Simulation summary

Compound; Symmetry; System; Method; Result
NaLiRaSnTe4; I-4; -; GGA-PBEsol; "onset of strong absorption (10 per μm) 1.886 eV; reflectance at 589 nm 37.93 %; refractive index at 589 nm 3.636; extinction coefficient at 589 nm 1.393; refractive index at 193 nm 1.300; extinction coefficient at 193 nm 1.940"
Fe₆C₃N₂; R3̄m; using the Al₆C₃N₂ cell parameters; r²SCAN; "transverse speed of sound in a polycrystal 2.932 km/s; elastic Debye temperature 436.1 K"
Ba₂SnTe₃; C2/c; +1.5% equibiaxial strain in (001), other strain components zero; B1WC; computed smallest direct gap 2.614 eV
Ta2Mo9; C2/m; -; EAM (force field); volume 16.0 Å³ per atom